thermal ALD of W on W(110) from WH2Cp2, then NH3, then H2, doses: 10 Pa for 2 s then 100 Pa for 10 s then 100 Pa for 10 s, with 5 s purges / a mean-field microkinetic model on rev-vdW-DF2 (worse than guessing on published processes) (remark: this model missed its lab check; the precursor already loosens a ligand as it lands; the model has no sink for the precursor's carbon, so any that stays limits growth; saturation is unsure, as dense layers rebuild the surface; no growth of W, with solid C favoured; that may be false, as this functional puts deposition too far uphill) / net W gain per ALD cycle at a substrate temperature of 100 °C 0.00 atoms/nm² / net W gain per ALD cycle at a substrate temperature of 200 °C 0.00 atoms/nm²